IrZn4 (space group Im-3m) was studied in r²SCAN, where its distance between the nearest iridium and zinc atoms equals 2.47 angstrom.

LaInTe2 (space group Amm2) was studied in r²SCAN+rVV10, where its average QTAIM atomic volume of La equals 23.1 Å3, its average QTAIM atomic volume of In equals 24.0 Å3 and its average QTAIM atomic volume of Te equals 38.5 Å3.

Within r²SCAN, TlGdBeF6 (space group P2_1/m) is found to have a Gd atomic magnetic moment μ(Gd) of 6.87 μB.

Within r²SCAN shifted to the HSE06 gap, Li2LaNpO6 (space group R-3) is found to have an energy at which direct absorption first reaches 1 per micrometre of 3.21 eV, a computed onset–gap separation (E_onset − E_gap) of 0.02 eV, an energy at which direct absorption first reaches 10 per micrometre of 4.20 eV, an α at 589 nm (direct transitions only) of 0.00 per μm and a maximum theoretical PV efficiency for a 0.5-micrometer-thick absorber (direct absorption only) of 2.3 %.

Within r²SCAN+U, Rb2PuTa2O7 (space group I4/mmm) is found to have a 4p orbital population per Rb atom (occupied states) of 5.9, a barycentre of the filled part of the Rb 4p band referenced to the Fermi energy of -13.12 eV, a 6d orbital population per Pu atom (occupied states) of 0.9, a barycentre of the filled part of the Pu 6d band referenced to the Fermi energy of -6.59 eV, a 5f orbital population per Pu atom (occupied states) of 5.5 and a barycentre of the filled part of the Pu 5f band referenced to the Fermi energy of -1.56 eV.

RbSrPdF6 (space group Imma) was studied in HSE06, where its computed Eg (direct) equals 3.33 eV.

ordered Ta2.5Nb0.5Pt (space group P-4m2) was studied in r²SCAN, where its B0 equals 236 GPa.

K2Na3Pb (space group R-3m) was studied in r²SCAN, where its density of electronic states at εF equals 0.39 per eV per atom.

Li2HfTiPd2In2 (space group P-4m2) was studied in r²SCAN, where its mean Bader charge on lithium atoms equals 0.83 e, its mean Bader charge on hafnium atoms equals 1.43 e, its mean Bader charge on titanium atoms equals 1.27 e, its mean Bader charge on palladium atoms equals -1.78 e and its mean Bader charge on indium atoms equals -0.40 e.

Fr2RbSbBr6 (space group Fm-3m) was studied in r²SCAN+rVV10, where its distance to the convex hull equals 55 meV atom⁻¹, its crystallographic density Dx equals 4.47 g/cm3 and its SOC-corrected formation energy equals -1.465 eV/atom.

Li4TmY3Se8 (space group R-3m) was studied in r²SCAN, where its energy separation between the two highest valence bands equals 0.02 eV.

Within r²SCAN+rVV10 shifted to the HSE06 gap, Na3La2CeTe6 (space group C2/m) is found to have a static index of refraction (electronic only) of 2.41, a high-frequency dielectric constant ε∞ of 5.81, an index of refraction n for 589 nm light of 2.58, a double refraction at long wavelengths of 0.117, a birefringence value (Δn) at λ = 589 nm of 0.155 and an energy at which direct absorption first reaches 1 per micrometre of 3.21 eV.

Within r²SCAN+rVV10, IrIn3F (space group Cmmm) is found to have a second-order elastic constant C44 of 8.1 GPa, a second-order elastic constant C55 of 4.7 GPa and a second-order elastic constant C66 of 7.0 GPa.

Within HSE06, Mn2TaTe3 (space group P21/m) is found to have a computed electronic band gap of 0.00 eV.

Within r²SCAN, Pd9Cu3B5 (space group P-62m) is found to have a formation energy of -0.13 eV/atom.

Within r²SCAN+rVV10, TlAuBr6 (space group P-1) is found to have a mean Bader charge on thallium atoms of 1.10 e, a mean Bader charge on gold atoms of 0.54 e and a mean Bader charge on bromine atoms of -0.27 e.